Computed values

Compound, Space group, System, Functional, Remark, Result
1T-platinum diselenide, -, "Bi replacing Se (Bi_Se), 1 in 18", SCAN, "doubtful: the average over energy may be far from the value at the Fermi level itself, and can even change the other way", "near-Fermi-level density of states (DOS, window half-width ≈ 0.4 eV) 0.200 states/eV per atom"
Ca1 Cr4 S8 Zn1, "F-43m, no. 216", -, PET-OMat-S (machine-learned potential), -, bulk elastic modulus 76 GPa
Cd1 Pb2 S2 Se1, "P-3m1, no. 164", "neutral Pb self-interstitial (Pb_i), 24-atom cell, from the pure elements", AM05, doubtful: it includes the strain energy of another functional's geometry, formation energy E_f 3.3 eV
carbon, "Fmmm, no. 69", "two-dimensional (2D) nanosheet, 1 layer", rVV10, -, cleavage energy 0.4 J m⁻²
ordered HgS0.5Se0.5(11-20) surface, "P3m1, no. 156", 6.4 Å film, HSE, -, computed lowest direct band-gap energy E_dir 2.025 eV
Cu3AgO2, R-3m, -, GGA-PBE, -, density ρ 6.205 g cm⁻³; average nearest-neighbor distance ⟨dNN⟩ 1.918 Å; average nearest-neighbor distance around Cu (CN = 2) 1.849 Å
tetradymite-type Bi2SeTe2, "R-3m, no. 166", "two-dimensional (2D) nanosheet, 2 layers", r2SCAN+D3(BJ), -, cleavage energy 0.3 J m⁻²
potassium bismuth sulfide, "R-3m, no. 166", "neutral Bi antisite on the S site (Bi_S), 28-atom cell, from the pure elements", r2SCAN+rVV10, doubtful: it includes the strain energy of another functional's geometry, formation energy E_f 3.1 eV